[r²SCAN+rVV10 with PBEsol's Born charges and ε∞] perovskite (SrHfO₃)_8 cell with Bi occupying 1 and Li occupying 1 of the Sr positions, lowest-energy config. found, stress = 0, SG Pm, pseudocubic a ≤ b ≤ c, single domain, 0 K, const. strain (remark: this method missed its lab check; a very soft mode makes the permittivity uncertain along one axis; the cell is polar, so this may be a frozen ferroelectric's response): average static dielectric constant = 42.9, total (electronic + ionic) dielectric constant along a = 34.9, static dielectric tensor component εbb = 25.7, static dielectric constant along c = 68.1
[PBEsol] monoclinic HfO₂ (P21/c) alloyed with Ca and Ta at 3.12% and 6.25% of the metal sites, respectively, no applied stress, one SQS realization with cell contents Hf₂₉Ta₂CaO₆₄: direction-averaged clamped-strain static permittivity = 18.8, lowest eigenvalue of the clamped static dielectric tensor = 15.2, middle principal static relative permittivity at fixed strain = 19.5, highest principal component of the static clamped-strain permittivity = 21.6
[HSE06] Tm-doped monoclinic Hf₀.₅Zr₀.₅O₂ (P21/c) with Tm on 6.25% of cation sites and charge-compensating vacancies on 1.56% of O sites, no applied stress, one SQS realization with cell contents Hf₁₅Zr₁₅Tm₂O₆₃: direction-averaged clamped-strain static permittivity = 17.8, lowest eigenvalue of the clamped static dielectric tensor = 15.4, middle principal static relative permittivity at fixed strain = 18.2, highest principal component of the static clamped-strain permittivity = 19.7
[LDA] polar orthorhombic (Pca21) HfO2 with Ca on 3.12% of the cation sites and Mo on 3.12% of the cation sites, stress-free, one quasi-random Hf30CaMoO64 cell: direction-averaged clamped-strain static permittivity = 22.2, εa at fixed strain (static, long axis) = 20.1, clamped static relative permittivity along b = 24.3, static dielectric constant parallel to the polarization axis c at constant strain = 22.1
[r²SCAN+rVV10 with PBEsol's Born charges and ε∞] (Na, Ta) co-substituted perovskite SrTiO₃ (1 Na on Sr sites and 1 Ta on Ti sites per 8 formula units), single SQS supercell, relaxed to zero stress, Cm symmetry, pseudocubic lattice with a ≤ b ≤ c, monodomain at 0 K, strain clamped (remark: this method missed its lab check; a very soft mode makes the permittivity uncertain along one axis; the cell is polar, so this may be a frozen ferroelectric's response; omits the quantum motion that keeps real SrTiO3 non-polar): average static dielectric constant = 126, total (electronic + ionic) dielectric constant along a = 117, static dielectric tensor component εbb = 131, static dielectric constant along c = 131
[LDA] rutile-phase TiO₂ containing 1 Pb in place of Ti and 2 F in place of O per 16 formula units, stress-free C2 phase, most stable arrangement tested, ideal rutile frame with a ≤ b, single-domain state at fixed strain and 0 K (remark: the same calculation in r2SCAN+rVV10 missed its lab check; the rutile cell can't hold a distortion that may lower it; the gap is narrow, which makes responses unsure; undoped rutile TiO2 comes out much too soft): average static dielectric constant = 151, total (electronic + ionic) dielectric constant along a = 120, static dielectric tensor component εbb = 120, static dielectric constant along c = 212
[r²SCAN+rVV10 with PBEsol's Born charges and ε∞] Ba-doped rock-salt CaO (2 Ba replacing Ca in 16 formula units), one quasi-random cell, stress-free, space group Fmmm, pseudocubic axes a ≤ b ≤ c, single domain at 0 K and fixed strain (remark: this method missed its lab check): average static dielectric constant = 21.4, total (electronic + ionic) dielectric constant along a = 20.5, static dielectric tensor component εbb = 20.5, static dielectric constant along c = 23.0
[r²SCAN+rVV10] tetragonal Hf₀.₅Zr₀.₅O₂ in P42/nmc with Sr at 3.12% of the cation sites, compensating O vacancies at 1.56% and non-compensating O vacancies at 1.56% of the O sites, no applied stress, one SQS realization with cell contents Zr₁₆Hf₁₅SrO₆₂ (remark: this method missed its lab check; the tetragonal cell is distorted, and is tetragonal only on average; linear only in small fields): direction-averaged clamped-strain static permittivity = 31.9, lowest eigenvalue of the clamped static dielectric tensor = 24.1, middle principal static relative permittivity at fixed strain = 32.2, highest principal component of the static clamped-strain permittivity = 39.6
[LDA] cation–anion co-doped tetragonal Hf₀.₅Zr₀.₅O₂ (P42/nmc) with La on 6.25% of cation sites and Cl on 3.12% of anion sites, no applied stress, one SQS realization with cell contents Hf₁₅Zr₁₅La₂O₆₂Cl₂ (remark: the same calculation in r2SCAN+rVV10 missed its lab check; the tetragonal cell is distorted, and is tetragonal only on average): direction-averaged clamped-strain static permittivity = 29.9, lowest eigenvalue of the clamped static dielectric tensor = 23.0, middle principal static relative permittivity at fixed strain = 27.8, highest principal component of the static clamped-strain permittivity = 39.0
[r²SCAN+rVV10 with PBEsol's Born charges and ε∞] (Nd, Al) co-substituted perovskite SrTiO₃ (2 Nd on Sr sites and 2 Al on Ti sites per 8 formula units), single SQS supercell, relaxed to zero stress, Cm symmetry, pseudocubic lattice with a ≤ b ≤ c, monodomain at 0 K, strain clamped (remark: this method missed its lab check; a very soft mode makes the permittivity uncertain along one axis; functionals disagree on whether it's polar; the cell is polar, so this may be a frozen ferroelectric's response; omits the quantum motion that keeps real SrTiO3 non-polar): average static dielectric constant = 184, total (electronic + ionic) dielectric constant along a = 325, static dielectric tensor component εbb = 114, static dielectric constant along c = 114
[HSE06] Hf₀.₅Zr₀.₅O₂ in the monoclinic P21/c phase, Ta substituting on 12.5% of cation sites and N on 6.25% of anion sites, no applied stress, one SQS realization with cell contents Hf₁₄Zr₁₄Ta₄O₆₀N₄: direction-averaged clamped-strain static permittivity = 19.4, lowest eigenvalue of the clamped static dielectric tensor = 16.3, middle principal static relative permittivity at fixed strain = 20.6, highest principal component of the static clamped-strain permittivity = 21.2
[HSE06] cation–anion co-doped tetragonal Hf₀.₅Zr₀.₅O₂ (P42/nmc) with Sc on 3.12% of cation sites and F on 1.56% of anion sites, no applied stress, one SQS realization with cell contents Zr₁₆Hf₁₅ScO₆₃F (remark: the same calculation in r2SCAN+rVV10 missed its lab check; functionals disagree widely): direction-averaged clamped-strain static permittivity = 69.4, lowest eigenvalue of the clamped static dielectric tensor = 18.0, middle principal static relative permittivity at fixed strain = 82.1, highest principal component of the static clamped-strain permittivity = 108.0